Computed values

Within HSE06, SrO (No. 129) is found to have a calculated smallest valence-to-conduction band gap at the same k-point of 4.701 eV. In experiments on SrO (NaCl structure, Fm-3m), the smallest direct gap is 5.79 eV (2 K, at X). Within HSE06@PBE, K2Hg3Ge2S8 (No. 5) (+1.5% strain applied along the [100] axis) is found to have a calculated electronic band gap of 2.4 eV. Experimentally, unstrained K2Hg3Ge2S8 (monoclinic, C2) has a band gap of 2.7 eV. Within rVV10, InGaSeTe2 (No. 160) is found to have a calculated electronic band gap of 0.0 eV. Within PBE+D3(BJ), SnVS2Se2 (No. 187) is found to have a calculated electronic band gap of 0.0 eV. Within r2SCAN+rVV10, Na2MnF4 (I4/mmm) is found to have an average electron effective mass of 0.57 m_0. AgBi2S3Br (No. 11) (+1.2% strain applied along the [100] axis) was studied in PBEsol, where its average electron effective mass equals 0.28 m_0. Within PBEsol, Pt10GaAlP2 (Pmmm) (+3% uniaxial strain along [100]) is found to have a density of states within about 0.4 eV of the Fermi energy of 0.210 states/eV per atom, an elastic strain energy of 6.279 meV atom⁻¹ and a uniaxial stress σ (positive in tension) of 4.587 GPa. CaV2O6 (No. 12) was studied in PBE (remark: doubtful), where its orientationally averaged effective hole mass (harmonic average) equals 6.299 m_0. Within WC, FePtPd2 (No. 225) (under 8 GPa pressure) is found to have a density of states within about 0.2 eV of the Fermi energy of 0.815 states/eV per atom, a mean magnitude of the group velocity on the Fermi surface of 3.088 10⁵ m/s, a spin polarization around the Fermi energy of -16.63 % and a highest spin moment of any atom of 3.085 μ_B. ordered Ga0.625Al0.375N (No. 8) was studied in HSE06@PBE, where its calculated electronic band gap equals 4.0 eV. Sn2CS2 (No. 139) was studied in LAK, where its density of states within about 0.2 eV of the Fermi energy equals 0.254 states/eV per atom. Within PET-OMat-S (machine-learned potential), CoCu2Al (No. 166) is found to have a shear modulus (VRH average) of 46.83 GPa, a Young's modulus (Voigt–Reuss–Hill average) of 126.3 GPa, an elastic stiffness constant C11 of 204.0 GPa, an elastic stiffness constant C12 of 112.3 GPa, an elastic stiffness constant C13 of 93.53 GPa and an elastic stiffness constant C33 of 241.4 GPa. Within HSE06@PBE, Mg2Cd2SeTe3 (No. 42) ((001)-plane biaxial strain: +2.4%, cell clamped out of plane) is found to have a calculated smallest valence-to-conduction band gap at the same k-point of 1.994 eV. Ru2CoPtAl4 (No. 65) was studied in MACE-MPA-0 (machine-learned potential), where its volume equals 13 A^3/atom. Within PBE, La3Si2N3O4 (No. 71) is found to have a maximum distance from Si to its first-shell neighbors of 1.879 Å. Al2NP (No. 156) was studied in PET-OMAD-S (machine-learned potential) (remark: without LO-TO splitting), where its ω_max(Γ) equals 655 cm⁻¹. Mn5Si3-type Ti5Si3 was studied in WC (remark: doubtful: it includes the strain energy of another functional's geometry), where its formation energy equals -0.8 eV/atom. As measured, Ti5Si3 (P63/mcm) has a formation enthalpy of -577.8 kJ/mol (hexagonal). Within PET-MAD-S 1.6 (machine-learned potential), YHf2Zr (No. 187) is found to have a volume of 25 A^3/atom. AgBiO2 (No. 166) was studied in SevenNet-l3i5+D3(BJ) (machine-learned potential), where its formation energy equals -0.8 eV/atom. Within PBE, ordered Ba0.5Sr0.5O (No. 166) ((0001) plane strained biaxially by -1.5%) is found to have an elastic strain energy of 4.399 meV atom⁻¹ and a mean in-plane stress σ_∥ (positive = tensile) of -2.296 GPa. ordered Hf0.5Zr0.5N (No. 187) was studied in PBE, where its density of states within about 0.2 eV of the Fermi energy equals 0.269 states/eV per atom and its mean magnitude of the group velocity on the Fermi surface equals 4.643 10⁵ m/s. LaYTi2O6 (P4/mmm) was studied in MACE-MPA-0 (machine-learned potential) (remark: without LO-TO splitting), where its ω_max(Γ) equals 638 cm⁻¹. K3Cl2Br (No. 139) was studied in PBEsol, where its volume equals 32 A^3/atom. Within PBE, SnSiO3 (Pm-3m) is found to have an orientationally averaged effective hole mass (harmonic average) of 0.398 m_0, a shear modulus (VRH average) of 116.6 GPa, a Young's modulus (Voigt–Reuss–Hill average) of 293.6 GPa, an elastic stiffness constant C11 of 275.7 GPa and an elastic stiffness constant C12 of 166.7 GPa.